First-principles data

When orthorhombic-I ZrO2 (Pbca) is calculated with DFT-r2SCAN (remark: with a line 97% as strong at 96 cm⁻¹), the wavenumber of the most intense Raman band in the region above 50 cm⁻¹ is 482 cm^-1.
When Be2B2O5 (C2/c) is calculated with DFT-r2SCAN, the wavenumber of the most intense Raman band in the region above 50 cm⁻¹ is 421 cm^-1, the absolute Raman efficiency of the dominant line at wavenumbers greater than 50 cm⁻¹ is 11.4 10⁻⁹ per cm and steradian, the total Raman dS/dΩ (non-LO modes with ω > 50 cm⁻¹) is 35.8 10⁻⁹ per cm and steradian, the fraction of the total integrated Raman intensity in the strongest peak is 32 % and the maximum zone-center phonon frequency without the nonanalytic correction is 1394 cm^-1.